Calculated properties

Calculations on intermetallic Ru4Ni3 (C2/m) with LDA yield an electronic density of states near the Fermi level (within about 0.2 eV) of 1.117 states/eV per atom.
With GGA-PBEsol, we obtain for BaCa4Te5 (C2/m) a wavenumber of the lowest-lying optical phonon at the Brillouin zone centre (negative if imaginary) of 53.21 1/cm.
With GGA-PBEsol, we obtain for intermetallic Ta4W5 (I4/mmm) a bulk modulus K of 267 GPa.
With HSE, we obtain for P_N in scandium tin nitride Sc3SnN2 (P63/mmc) (substitution level 1/12) a substitution energy of 2.1 eV.
Calculations on La2Pt4ZnGa3 (P-4m2) with r²SCAN yield a unit cell dimension a of 4.278 Å and a c-axis lattice parameter of 10.62 Å.
Calculations on the ordered ScTe0.5Se0.5 (11-20) surface (P63/mmc) (5.8 Å slab) with PET-OMat-S (machine-learned potential) yield a γ_surf of 0.8 J/m².
Calculations on the intermetallic NbPt2 (100) surface (Immm) (4.2 Å slab) with HSE yield an electronic density of states near the Fermi level (within about 0.2 eV) of 0.850 states/eV per atom.
Calculations on neutral Mo_Zr (12-fold site) in intermetallic Zr4MoIn3 (P4/mmm) (32-atom supercell) with r²SCAN+D3(BJ) yield an electronic density of states near the Fermi level (within about 0.4 eV) of 0.622 states/eV per atom.
Calculations on the intermetallic Co2AgCu (100) surface (I4/mmm) (3.6 Å slab) with HISS yield an electronic density of states near the Fermi level (within about 0.2 eV) of 0.261 states/eV per atom.
Calculations on the (11-20) surface of Ti2Nb2C3N (R-3m) (7.7 Å film) with r²SCAN yield a theoretical bandgap of 0.0 eV.
Calculations on In3GaBP2As3 (C2) with MACE-MPA-0 (machine-learned potential) yield a volume per atom of 24 Å^3/atom.
With HISS, we obtain for neutral Vac_Zr in a sheet of BrHSZr (48-atom supercell) (remark: doubtful) a VBM depth below vacuum of 5.6 eV.
Calculations on the lanthanum nickel germanide LaNi4Ge2 (I4/mcm) with GGA-PBEsol yield a volume per atom of 14 Å^3/atom.
Calculations on Ga_Zn in intermetallic SrPtZn (P63/mmc) (substitution level 1/8) with r²SCAN (remark: doubtful) yield an electronic density of states near the Fermi level (within about 0.4 eV) of 0.355 states/eV per atom.
With HSEsol, we obtain for neutral W_Ta in ordered Ta0.5Nb0.5W3 (Cmmm) (32-atom supercell) an electronic density of states near the Fermi level (within about 0.4 eV) of 0.326 states/eV per atom.
With r²SCAN, we obtain for neutral O_i in Ac2MnO2Se2 (P-1) (28-atom cell, μi = μi(pure element)) a defect formation energy of -1.0 eV.
Calculations on the intermetallic MoFe4 (110) surface (I4/m) (18.0 Å slab) with MS-B86bl (remark: doubtful) yield an electronic density of states near the Fermi level (within about 0.2 eV) of 0.683 states/eV per atom, a spin polarisation of the electronic states near the Fermi level of -1.93 % and a largest on-site spin moment of 2.757 μ_B.
Calculations on BeGeN2 (I-42d) with GGA-PBEsol yield a formation energy from the elements of -0.7 eV per atom.
Calculations on the intermetallic YZr2Ga (110) surface (Cmcm) (4.2 Å slab) with HSE12s (remark: doubtful) yield an electronic density of states near the Fermi level (within about 0.2 eV) of 1.104 states/eV per atom.
With rev-vdW-DF2, we obtain for the intermetallic VPt4Pd2 (110) surface (C2/m) (7.0 Å slab) a work function of 5.3 eV.
Calculations on Si_Bi in BGO (Bi4Ge3O12) (substitution level 1/8) with r²SCAN yield a substitution energy of -0.8 eV.
Calculations on Sn_Sb in strontium bismuth antimonide Sr4Bi2Sb (I-42d) (substitution level 1/4) with GGA-PBEsol yield a substitution energy of 1.2 eV.
With mBJ, we obtain for B2S4Sr (P2/m) a theoretical maximum gap around the Fermi energy of 3.752 eV and a theoretical HOMO-LUMO energy gap ΔEHL of 3.752 eV.
With MACE-MPA-0 (machine-learned potential), we obtain for intermetallic ZrPt4Hg2Au2 (Imm2) a formation energy from the elements of -0.2 eV per atom.
Calculations on Bi_Sb (13-fold site) in titanium iron antimonide Ti2Fe3Sb2 (R3m) (substitution level 1/8) with HSE yield a substitution energy of 1.7 eV.
Calculations on neutral Vac_Ti in intermetallic TiCrAl6 (P4/mmm) (32-atom cell, μi = μi(pure element)) with GGA-PBEsol yield a defect formation energy of 2.6 eV.
With r²SCAN, we obtain for the intermetallic Mg2Y3Ag (110) surface (P4/mmm) (7.8 Å slab) a work function of 3.5 eV.
With HSE, we obtain for the (001) surface plane of platinum bismuth sulfide PtBiS (P213) (6.3 Å slab) a theoretical bandgap of 0.7 eV.
Calculations on the tantalum molybdenum niobium carbide Ta9MoNb2C6 (P3m1) (intermediate pair configuration) with r²SCAN yield a unit cell dimension a of 6.221 Å, a c-axis lattice parameter of 14.76 Å and a shortest Mo–Mo distance of 4.366 Å.
Calculations on the ordered Ta2W2.5Mo0.5 (110) surface (P4/mmm) (6.8 Å slab) with HSE (remark: doubtful: it includes the strain energy of another functional's geometry) yield a γ_surf of 3.4 J/m².
Calculations on neutral O_i in niobium platinum silicide Nb2PtSi2 (C2/m) (30-atom cell, μi = μi(pure element)) with GGA-PBEsol yield a defect formation energy of -1.7 eV.
With vdW-DF3-opt2, we obtain for Cd_Mg in intermetallic MgYZn (P31m) (substitution level 1/9) an electronic density of states near the Fermi level (within about 0.4 eV) of 0.735 states/eV per atom.